[r²SCAN-D4//ωB97X-D3(BJ)] gas-phase dissociation PMe2(NEtMe) → PMe(NEtMe) + CH3 (remark: not checked against measurements): ΔE_diss(0 K) = 2.65 eV
[CCSD(T)//ωB97X-D3(BJ)] gas-phase dissociation SbMe2(OiPr) → SbMe2 + OiPr (remark: not checked against measurements): ΔE_diss(0 K) = 3.15 eV
[r²SCAN-D4//ωB97X-D3(BJ)] gas-phase dissociation MoF5(hmds) → MoF4(hmds) + F, hmds: bis(trimethylsilyl)amido (remark: not checked against measurements): ΔE_diss(0 K) = 3.80 eV
[B2GP-PLYP-D3(BJ)//ωB97X-D3(BJ)] gas-phase dissociation Co(C2Me2)(CO)2(NO) → Co(CO)2(NO) + MeC≡CMe, C2Me2: 2-butyne (remark: not checked against measurements): ΔE_diss(0 K) = 1.15 eV